Simulation summary

Calculations on a (1 1 0) slab of CoCu$_{2}$Al$_{4}$ (C2/m) (t$_{film}$ = 7.9 Å) with HSE06 yield a work function of 4.33 eV. Calculations on DyAu₂Al₂ (100) (P4/nmm) (4.3 Å thick) with BLYP+U+SOC yield a work function of 3.61 eV. Calculations on a (0 0 1) slab of TaTi$_{2}$O$_{6}$ (P4$_{2}$/mnm) (t$_{film}$ = 13.4 Å) with BLYP yield a work function of 2.92 eV. Calculations on a (0 1 0) slab of Ag$_{2}$Te$_{2}$Se (C2/m) (t$_{film}$ = 8.2 Å) with r2SCAN yield a work function of 5.15 eV. With r2SCAN, we obtain for a (0001) slab of D019 Co$_{3}$Pt (t$_{film}$ = 6.1 Å) a work function of 4.91 eV. With HSE12s, we obtain for the (100) surface of PdAu2Sn6 (C2/m) (10.1 Å film) a work function of 4.45 eV. Calculations on a (11$\bar{2}$0) slab of HfZrPd$_{4}$In$_{2}$ (P$\bar{6}$m2) (t$_{film}$ = 8.9 Å) with r2SCAN yield a work function of 4.33 eV. Calculations on a (11$\bar{2}$0) slab of AgCu$_{2}$ (P$\bar{3}$m1) (t$_{film}$ = 4.0 Å) with PBEsol yield a work function of 4.44 eV.